Simulation summary

clean (110) surface of tungsten, bis(diethylamino)silane adsorbed on a full inhibitor layer of (dimethylamino)trimethylsilane (bound by SiMe3(NMe2) → SiC5H14N* + ½ H2; 2.0 per nm²), in-plane cell area 1.48 nm², pressure of the gas 10 Pa
functional: transition-state theory on rev-vdW-DF2//r2SCAN+rVV10
remark: not checked against measurements; it binds more strongly between the inhibitors; rates may be too high at low temperature; with estimated vibrations
common logarithm of the fraction of sites occupied by the intact molecule at equilibrium at 250 °C, disregarding reactions: -10.3